Simulation summary

According to DFT-r2SCAN, Au₂ZnAl in Cm has a mean Bader charge on gold atoms of -1.17 e, a mean Bader charge on zinc atoms of 0.53 e and a mean Bader charge on aluminum atoms of 1.81 e.
At the r²SCAN+U+rVV10 level, CuSeO3 in C2/m shows a mean Bader charge on copper atoms of 1.27 e, a mean Bader charge on selenium atoms of 2.08 e and a mean Bader charge on oxygen atoms of -1.12 e.
At the r²SCAN+rVV10 level, Na3Li3HgBr8 in R-3m shows a mean Bader charge on sodium atoms of 0.87 e, a mean Bader charge on lithium atoms of 0.91 e, a mean Bader charge on mercury atoms of 0.75 e and a mean Bader charge on bromine atoms of -0.76 e.
According to DFT-r2SCAN, BaAg₂Ga₆ in Immm has a mean Bader charge on barium atoms of 1.25 e, a mean Bader charge on silver atoms of -0.15 e and a mean Bader charge on gallium atoms of -0.16 e.
At the DFT-r2SCAN level, Pd₆Au₂BP in R3̄ shows a mean Bader charge on palladium atoms of 0.00 e, a mean Bader charge on gold atoms of -0.15 e, a mean Bader charge on boron atoms of 0.27 e and a mean Bader charge on phosphorus atoms of 0.05 e.
At the r²SCAN+U level, CaPuGe₂O₇ in C2 shows a mean Bader charge on calcium atoms of 1.65 e, a mean Bader charge on plutonium atoms of 2.57 e, a mean Bader charge on germanium atoms of 2.50 e and a mean Bader charge on oxygen atoms of -1.32 e.
According to DFT-r2SCAN, ZnRh2Se4 in Fd-3m has a mean Bader charge on zinc atoms of 0.79 e, a mean Bader charge on rhodium atoms of 0.40 e and a mean Bader charge on selenium atoms of -0.40 e.
At the DFT-r2SCAN level, YAu₂Sn in P6₃/mmc shows a mean Bader charge on yttrium atoms of 1.84 e, a mean Bader charge on gold atoms of -1.02 e and a mean Bader charge on tin atoms of 0.21 e.
According to DFT-r2SCAN, PbY2CdO6 in R3 has a mean Bader charge on lead atoms of 2.06 e, a mean Bader charge on yttrium atoms of 2.25 e, a mean Bader charge on cadmium atoms of 1.29 e and a mean Bader charge on oxygen atoms of -1.31 e.
At the DFT-r2SCAN level, NaCdVO₄ in Cmcm shows a mean Bader charge on sodium atoms of 0.89 e, a mean Bader charge on cadmium atoms of 1.33 e, a mean Bader charge on vanadium atoms of 2.24 e and a mean Bader charge on oxygen atoms of -1.11 e.
According to DFT-r2SCAN, Ca₂Pt₂Ge in C2/c has a mean Bader charge on calcium atoms of 1.40 e, a mean Bader charge on platinum atoms of -1.31 e and a mean Bader charge on germanium atoms of -0.17 e.
According to DFT-r2SCAN, Er₃O₂F₅ in Pnma has a mean Bader charge on erbium atoms of 2.29 e, a mean Bader charge on oxygen atoms of -1.39 e and a mean Bader charge on fluorine atoms of -0.82 e.
At the r²SCAN+rVV10 level, RbThSe₂Cl in P2₁/m shows a mean Bader charge on rubidium atoms of 0.84 e, a mean Bader charge on thorium atoms of 2.32 e, a mean Bader charge on selenium atoms of -1.21 e and a mean Bader charge on chlorine atoms of -0.74 e.
At the DFT-r2SCAN level, Ti₄AgIn₅ in P4/mmm shows a mean Bader charge on titanium atoms of 0.85 e, a mean Bader charge on silver atoms of -0.25 e and a mean Bader charge on indium atoms of -0.63 e.
According to DFT-r2SCAN, PrNiC₂ in Amm2 has a mean Bader charge on praseodymium atoms of 1.70 e, a mean Bader charge on nickel atoms of 0.09 e and a mean Bader charge on carbon atoms of -0.90 e.
According to r²SCAN+U, LiNpBr₆ in R3̄ has a mean Bader charge on lithium atoms of 0.92 e, a mean Bader charge on neptunium atoms of 2.17 e and a mean Bader charge on bromine atoms of -0.52 e.
According to DFT-r2SCAN, Ag₅BiO₄ in P2₁/c has a mean Bader charge on silver atoms of 0.50 e, a mean Bader charge on bismuth atoms of 1.88 e and a mean Bader charge on oxygen atoms of -1.10 e.
According to DFT-r2SCAN, In2O(TeO3)2 in C2/c has a mean Bader charge on indium atoms of 2.00 e, a mean Bader charge on tellurium atoms of 2.35 e and a mean Bader charge on oxygen atoms of -1.24 e.
At the DFT-r2SCAN level, Y₃Rh₄Sn in R3̄m shows a mean Bader charge on yttrium atoms of 1.63 e, a mean Bader charge on rhodium atoms of -1.27 e and a mean Bader charge on tin atoms of 0.19 e.
At the r²SCAN+U level, MnV2SbO8 in Cmmm shows a mean Bader charge on manganese atoms of 1.90 e, a mean Bader charge on vanadium atoms of 2.25 e, a mean Bader charge on antimony atoms of 3.12 e and a mean Bader charge on oxygen atoms of -1.19 e.
At the DFT-r2SCAN level, In₂Ti₆Si₂O(PO₄)₁₂ in R3̄ shows a mean Bader charge on indium atoms of 2.13 e, a mean Bader charge on titanium atoms of 2.47 e, a mean Bader charge on silicon atoms of 3.38 e, a mean Bader charge on phosphorus atoms of 3.92 e and a mean Bader charge on oxygen atoms of -1.49 e.
At the r²SCAN+rVV10 level, Rb2YGaBr6 in P21/c shows a mean Bader charge on rubidium atoms of 0.86 e, a mean Bader charge on yttrium atoms of 2.08 e, a mean Bader charge on gallium atoms of 0.69 e and a mean Bader charge on bromine atoms of -0.75 e.
According to DFT-r2SCAN, LaRhAl₃ in I4mm has a mean Bader charge on lanthanum atoms of 1.46 e, a mean Bader charge on rhodium atoms of -3.12 e and a mean Bader charge on aluminum atoms of 0.55 e.
According to DFT-r2SCAN, Ca₄PdAu in P4/mmm has a mean Bader charge on calcium atoms of 1.26 e, a mean Bader charge on palladium atoms of -2.49 e and a mean Bader charge on gold atoms of -2.53 e.
According to DFT-r2SCAN, Zr₆RuIn in R3̄ has a mean Bader charge on zirconium atoms of 0.65 e, a mean Bader charge on ruthenium atoms of -2.52 e and a mean Bader charge on indium atoms of -1.41 e.
At the r²SCAN+rVV10 level, TlLaI in R3̄m shows a mean Bader charge on thallium atoms of -0.90 e, a mean Bader charge on lanthanum atoms of 1.61 e and a mean Bader charge on iodine atoms of -0.71 e.
At the DFT-r2SCAN level, YZnB₅O₁₀ in P2₁/c shows a mean Bader charge on yttrium atoms of 2.34 e, a mean Bader charge on zinc atoms of 1.42 e, a mean Bader charge on boron atoms of 2.43 e and a mean Bader charge on oxygen atoms of -1.59 e.
According to DFT-r2SCAN, VAlB4 in P6/mmm has a mean Bader charge on vanadium atoms of 1.31 e, a mean Bader charge on aluminum atoms of 2.37 e and a mean Bader charge on boron atoms of -0.92 e.
According to DFT-r2SCAN, PaGeO₄Cl in C2/m has a mean Bader charge on protactinium atoms of 3.05 e, a mean Bader charge on germanium atoms of 2.53 e, a mean Bader charge on oxygen atoms of -1.23 e and a mean Bader charge on chlorine atoms of -0.64 e.
According to DFT-r2SCAN, TmAuIn in P6̄2m has a mean Bader charge on thulium atoms of 1.66 e, a mean Bader charge on gold atoms of -1.68 e and a mean Bader charge on indium atoms of 0.01 e.
At the DFT-r2SCAN level, Ba₂MgZn₃Al₄ in P4̄m2 shows a mean Bader charge on barium atoms of 1.16 e, a mean Bader charge on magnesium atoms of 1.36 e, a mean Bader charge on zinc atoms of -0.98 e and a mean Bader charge on aluminum atoms of -0.18 e.
According to DFT-r2SCAN, CsAlF4 in P-62m has a mean Bader charge on cesium atoms of 0.93 e, a mean Bader charge on aluminum atoms of 2.64 e and a mean Bader charge on fluorine atoms of -0.89 e.